Simulation summary

| compound | space group | case | functional | remark | result |
|---|---|---|---|---|---|
| 4H-CSi | - | pair made of an O atom occupying a C lattice site and a B atom occupying a Si lattice site, 4H polytype, charge 0, spin 1/2, on the hexagonal site of C and the quasi-cubic site of Si, about Cs symmetry, nucleus: O with 3 Si at 1.83 to 1.85 Å, part of the defect, 2.79 Å from the atom with the most spin | PBEsol on HSE06 geometries | - | isotropic ¹⁷O hyperfine coupling a -105 MHz; axial ¹⁷O hyperfine coupling b (A∥ = a + 2b) -1.08 MHz; quadrupole coupling eQVzz/h of ¹⁷O 6.09 MHz; net spin on the atom (in its Voronoi cell) 0.029 electrons |
| gas-phase dissociative electron attachment e⁻ + GeMeI3 → GeMeI2 + I⁻ | - | - | B2GP-PLYP-D3(BJ)//ωB97X-D3(BJ) | not checked against measurements | thermochemical threshold energy at 0 K -0.26 eV |
| TaCl2Br2⁻ formation by electron attachment to gas-phase TaCl2Br3 with loss of a neutral bromine atom | - | - | B2GP-PLYP-D3(BJ)//ωB97X-D3(BJ) | not checked against measurements | thermochemical threshold energy at 0 K 1.20 eV |
| cleavage of fluorine from surface-bound CC(O)CC(CF3)O, with CC(O)CC(CF2)O and F both staying adsorbed, on θ-CuAl2(001) terminated by aluminum | - | - | harmonic transition-state theory on rev-vdW-DF2 | this method missed its lab check on barriers; the surface itself rearranges | log10 of the forward rate constant in s⁻¹ (200 °C) 10.2; log10 of the forward rate constant in s⁻¹ (300 °C) 10.6; log10 of the forward rate constant in s⁻¹ (400 °C) 10.8; log10 of the backward rate constant in s⁻¹ (300 °C, per site at unit coverages) -2.7 |
| bare Rh(111) | - | C atom (bonded to H and 2 C, and to Rh of the surface; one of 5 alike) of intact adsorbed aniline, coverage 1.01 per nm² | r2SCAN+rVV10 | - | bond length C-H 1.09 Å; shortest bond length C-C 1.43 Å; longest bond length C-C 1.46 Å; bond length C-Rh (to the surface) 2.17 Å; height above the adsorbate-free surface's top heavy atom 2.2 Å |
| CoCl⁻ formation by electron attachment to gas-phase CoClBr with loss of a neutral bromine atom | - | - | PBE0-D3(BJ)//ωB97X-D3(BJ) | not checked against measurements | thermochemical threshold energy at 0 K 2.24 eV |
| bare, unpassivated (0001) surface of the α polymorph of Al2O3 | - | surface O atom (bonded to 3 Al, and to Ga of the adsorbate; 0.1 Å below the adsorbate-free surface's top heavy atom) beside intact adsorbed GaEt3, surface coverage 0.73 nm⁻² | r2SCAN on r2SCAN+rVV10 geometries | at best metastable, as a reacted form is lower | Bader charge of O (ground state) -1.59 e; Bader charge of O (with the core hole, counting its charge) -0.94 e |
| the gas-phase dissociative electron attachment e⁻ + NbO(OH)3 → NbO(OH)2 + OH⁻ | - | - | B2GP-PLYP-D3(BJ)//ωB97X-D3(BJ) | not checked against measurements | thermochemical threshold energy at 0 K 3.40 eV |
| Al3Sc (L12, Cu3Au structure type), Σ5 (210)[001] symmetric tilt GB, Mo on Sc site | - | solute coverage of one atom per 1.12 nm² | r2SCAN | not checked against measurements | segregation energy from a substitutional site in bulk Al3Sc (negative if bound) (most stable site) -0.42 eV |
| glassy InGaZnO4 | - | O atom (bonded to 1 In, 1 Ga and 1 Zn; 3.21 Å from the defect) at interstitial H (charge +1; as a hydroxyl; nearest metals Zn at 2.4 Å, Zn at 2.5 Å, Zn at 2.6 Å, In at 2.7 Å and Zn at 2.9 Å) | LAK on r2SCAN geometries | such values missed their lab check; a learned potential made the glass; includes a lasting rearrangement of the glass; the sign means little, as η is near 1 | quadrupole coupling C_Q of ¹⁷O -2.59 MHz |
| amorphous Si3N4 film surface with NH2 and NH site densities of 4.3 and 4.3 nm⁻², respectively | - | reaction N-H* + SiHCl3 → N-SiHCl2* + HCl, surface cell area 1.16 nm² | ωB97M-V//r2SCAN+rVV10 | not checked against measurements; its edge-sharing tetrahedra may be unusually reactive; one patch of a glass that a learned potential made; the adsorbed by-product has given its proton to another atom; the slab has a lower form | reaction energy (from the separated reactants to the adsorbed products) -0.99 eV; desorption energy of the gaseous product 0.79 eV |
| fcc Cu Σ21(4-21)[11-2] symmetric tilt GB | - | - | r2SCAN | - | radius of the largest interstitial hole, to the nearest nucleus 1.99 Å |
| m-HfO2 | - | P atom occupying an O lattice site, 3-coordinate O site, mean O–Hf bond length 2.08 Å, spin-only moments 0 μB (charge +5) and 1 μB (charge +4), charge +4 in a higher-lying local minimum | r2SCAN | it has rearranged away from the named sites; one charge is never the lowest (negative U); this method missed its lab check | transition level above valence band (+5/+4) 2.14 eV; transition level below conduction band (+5/+4) 2.44 eV |
| Os on W's site in free-standing monolayer 2H-WS2 | - | - | HSE06 | such sites, shapes and spins missed their lab check | net spin moment (charge 0) 0.0 μB; distance from the Os atom to its nearest neighbour, S (charge 0) 2.31 Å; Bader charge of the Os atom (charge 0) 0.59 e; net spin moment (charge -1) 1 μB; distance from the Os atom to its nearest neighbour, S (charge -1) 2.33 Å; Bader charge of the Os atom (charge -1) 0.62 e |
| (010) YF3 | - | top Y atom (originally bonded to 8 F) carrying 3 Cl (the surface has 3 F fewer), 1.66 nm² supercell | r2SCAN+rVV10 | - | Bader charge of the Y atom 2.37 e; total Bader charge of the ligands -2.23 e; outward displacement of the Y atom 0.01 Å; length of the Y atom's shortest bond to the surface 2.25 Å; number of the Y atom's remaining bonds to the surface 6 |
| gas-phase dissociative ionization e⁻ + SiMe2(NiPr2) → SiMe2 + NiPr2⁺ (rearranged) + 2 e⁻ | - | - | PBE0-D3(BJ)//ωB97X-D3(BJ) | not checked against measurements | thermochemical threshold energy at 0 K 8.01 eV |
| TiN(111) bearing a full monolayer of O on the next N sites, one third of them capped with H, vs. amorphous SiO2 at 4.1 OH/nm² | - | initial uptake of bis(cyclopentadienyl)dihydridomolybdenum with no inhibitor, precursor partial pressure 10 Pa | transition-state theory on optB88-vdW//r2SCAN+rVV10 (no better than guessing on published processes) | r2SCAN+rVV10 missed its lab check on sticking probabilities; first steps on ideal surfaces, not a film's selectivity; one patch of a glass that a learned potential made; the slab has a lower form; this approach missed its lab check on selectivity; uptake on SiO2 may be too high; uptake on oxidised TiN is rough | log10 of the uptake rate on oxidised TiN over that on SiO2 (350 °C) -2.2 |
| Cu(PH3)⁺(g) → Cu(g) + PH3⁺(g) | - | - | ωB97M-V//ωB97X-D3(BJ) | not checked against measurements | dissociation energy at 0 K 4.54 eV |
| Os | P6_3/mmc, hexagonal | r²SCAN geometry | PBEsol + Boltzmann transport with a constant mean free path | the same calculation in r2SCAN missed its lab check; the mean Hall coefficient's sign depends on the scattering that is assumed | ordinary weak-field Hall coefficient at 295 K (negative if electron-like) (field along a) 0.158 ×10⁻¹⁰ m³/C; ordinary weak-field Hall coefficient at 295 K (negative if electron-like) (field along c) -0.369 ×10⁻¹⁰ m³/C; ordinary weak-field Hall coefficient at 295 K (negative if electron-like) (averaged over directions) -0.018 ×10⁻¹⁰ m³/C |
| AsGa | F-43m, cubic | (111) intrinsic stacking fault, ε∥ = −2% (biaxial, in-plane, tension positive), repeat distance 46 Å | TASK on r2SCAN geometries | not checked against measurements; a shift away from the gap comes only from the repetition | theoretical band gap narrowing 0.012 eV; valence band edge relative to the perfect crystal's 0.018 eV; conduction band edge relative to the perfect crystal's 0.007 eV |
| gas-phase reaction Si(OMe)3(Me-amd) → Si(OMe)3 + Me-amd | - | Me-amd: N,N'-dimethylacetamidinato | ωB97M-V//PBE0-D3(BJ) | not checked against measurements | bond dissociation enthalpy at 298 K 440.1 kJ/mol; Gibbs energy of reaction at 298 K and 1 bar 378 kJ/mol; Gibbs energy of reaction at 500 K and 1 bar 334 kJ/mol; Gibbs energy of reaction at 700 K and 1 bar 292 kJ/mol |
| pristine Mo(110) | - | surface Mo atom (bonded to 10 Mo, and to 3 C of the adsorbate; 0.1 Å above the adsorbate-free surface's top heavy atom) beside intact adsorbed pyridine, surface coverage 0.89 nm⁻² | r2SCAN on r2SCAN+rVV10 geometries | - | Bader charge of Mo (ground state) 0.29 e; Bader charge of Mo (with the core hole, counting its charge) -0.17 e |
| gas-phase ligand-exchange reaction Pt(CH3)2(CO)2 + BH3 → PtH(CH3)(CO)2 + BH2CH3 | - | - | transition-state theory with Eckart tunneling on CCSD(T)//ωB97X-D3(BJ) | not checked against measurements; overstated, as the saddle lies below the reactants; its basis overbinds saddles with such heavy atoms, so the barrier is probably too low | log10 of the rate constant in cm³ molecule⁻¹ s⁻¹ (100 °C, high-pressure limit) -15.1; log10 of the rate constant in cm³ molecule⁻¹ s⁻¹ (200 °C, high-pressure limit) -14.8; log10 of the rate constant in cm³ molecule⁻¹ s⁻¹ (300 °C, high-pressure limit) -14.5; log10 of the rate constant in cm³ molecule⁻¹ s⁻¹ (400 °C, high-pressure limit) -14.3 |
| (110) CuI | - | reaction Cu* + I* + CO(g) → Cu vacancy + CuI(CO)(g) at a top Cu atom (originally bonded to 3 I), 1.52 nm² supercell | rev-vdW-DF2//r2SCAN+rVV10 | not checked against measurements; includes a rearrangement of the surface; the vacancy's form may be peculiar to r2SCAN+rVV10 | overall reaction energy per atom removed 1.27 eV |
| conversion of cyclo[CCHCHCHCH]* to cyclo[CCCHCHCH]* + H* over PtSi(011) (Si-terminated, axes chosen so that b < a < c) | - | - | harmonic transition-state theory on r2SCAN+rVV10//rev-vdW-DF2 | the same calculation in rev-vdW-DF2 missed its lab check on barriers | log10 of the forward rate constant in s⁻¹ (200 °C) -0.2; log10 of the forward rate constant in s⁻¹ (300 °C) 2.1; log10 of the forward rate constant in s⁻¹ (400 °C) 3.8; log10 of the backward rate constant in s⁻¹ (300 °C, per site at unit coverages) 0.7 |
| interstitial H in amorphous In-Ga-Zn oxide (In:Ga:Zn = 4:2:3) | - | mean over sites | DD-PBE0 + transition-state theory with r2SCAN prefactors | a learned potential made the glass; not checked against measurements | log10 of the lowest-barrier hop's rate per second (charge +1, the proton moves to another O, at 100 °C) 5.0; log10 of the lowest-barrier hop's rate per second (charge +1, the proton moves to another O, at 250 °C) 7.2; log10 of the lowest-barrier hop's rate per second (charge +1, the proton moves to another O, at 400 °C) 8.5 |
| polar orthorhombic (Pca21) HfO2 with Al on 6.25% of the cation sites and V on 6.25% of the cation sites | - | stress-free, one quasi-random Hf28Al2V2O64 cell, single domain, axis 1 the long one and 3 along the polarization as counted from fluorite | r2SCAN | not checked against measurements | piezoelectric constant e33 -2.11 C/m²; piezoelectric constant e31 -3.50 C/m²; piezoelectric constant e32 -1.66 C/m²; piezoelectric constant e15 -0.66 C/m²; piezoelectric constant e24 0.74 C/m² |
| reaction Al(EtCp)* → Al* + (EtCp)* on Al/Co-terminated CoAl(110) | - | - | RPBE//rev-vdW-DF2 | DFT didn't follow the whole path | activation barrier from the adsorbed reactant 1.60 eV; energy of the transition state relative to the gas-phase reactant -0.65 eV |
| an N dangling bond (backed by two Si and one Al) near the interface of Si3N4 on the polar faces of Al0.25Ga0.75N | - | 1.1 Å into the amorphous Si3N4 from interface 1, the metal face, (0001), of Al0.25Ga0.75N against Si3N4 | TASK | one site in one model; shallow levels aren't counted; the carrier is trapped on other atoms nearby | stable charge with the Fermi level at the VBM of Al0.25Ga0.75N 0.00 e; stable charge with the Fermi level at the CBM of Al0.25Ga0.75N -1 e |
| monoclinic (P21/c) ZrO2 with Lu on 12.5% of the cation sites and compensating vacancies on 3.12% of the O sites | - | stress-free, one quasi-random Zr28Lu4O62 cell | HSE06 on r2SCAN+rVV10 geometries | not checked against measurements | energy relative to the polar Pca21 phase -45.2 meV per formula unit |
| single S_Si defect 4.5 Å beneath the Si-terminated IrSi(011) surface | - | crystal axes b, a, c in order of increasing length | rev-vdW-DF2 | this method missed its lab check on pure metals; a whole plane shifted sideways, so it may depend on the slab's size | substitution energy (S taken from gaseous H2S minus H2, Si returned to solid Si) 1.51 eV |
| phosphorus-doped oxide (PSG) with 1 P per 8 Si (Si32P4O74 cell) | - | one HCl molecule, site of lowest insertion energy in one supercell, nearest atom of the unperturbed glass 3.03 Å from its center, tightest contact H–O 1.78 Å | r2SCAN on r2SCAN+rVV10 geometries | not checked against measurements; the glass is a bond-switching model; for the intact gas, which may also react with the glass | solution energy (from the free gas, negative if bound) -0.22 eV |